{"compound": "bare Cu(111)", "system": "bis(ethylcyclopentadienyl)ruthenium adsorbed on a full inhibitor layer of acetylacetone (enol) (bound by Hacac → C5H7O2* + ½ H2; 2.7 per nm²), 1.48 nm² cell, gas at 10 Pa", "method": "transition-state theory on optB88-vdW//r2SCAN+rVV10", "remark": "not checked against measurements; with estimated vibrations", "log10 of the equilibrium fractional coverage by the intact molecule, ignoring reactions (250 °C)": -6.6}
{"compound": "non-crystalline Al₂O₃ with 7.2 surface OH groups per square nanometer", "system": "Mo(CO)6 adsorbed on a full inhibitor layer of ethanol (bound by EtOH + OH* → C2H5O* + H2O; 5.4 per nm²), 10 Pa gas pressure, 1.11 nm² cell", "method": "transition-state theory on ωB97M-V//r2SCAN+rVV10", "remark": "not checked against measurements; one patch of a glass that a learned potential made; the slab has a lower form; with estimated vibrations", "log10 of the equilibrium fractional coverage by the intact molecule, ignoring reactions (250 °C)": -7.0}
{"compound": "4H-SiC(0001), with one OH on each top Si atom", "system": "(dimethylamino)trimethylsilane adsorbed, 0.98 nm² cell, gas at 10 Pa", "method": "transition-state theory on r2SCAN+rVV10", "remark": "not checked against measurements; on the hexagonally stacked one of this polytype's two terraces", "log10 of the equilibrium fractional coverage by the intact molecule, ignoring reactions (250 °C)": -8.4}
{"compound": "W (110), bare", "system": "(cyclopentadienyl)tris(dimethylamido)hafnium adsorbed on a full inhibitor layer of (dimethylamino)trimethylsilane (bound by SiMe3(NMe2) → SiC5H14N* + ½ H2; 2.0 per nm²), less one molecule per cell,, 10 Pa gas pressure, 1.48 nm² cell", "method": "transition-state theory on optB88-vdW//r2SCAN+rVV10", "remark": "not checked against measurements; with estimated vibrations", "log10 of the equilibrium fractional coverage by the intact molecule, ignoring reactions (250 °C)": -1.0}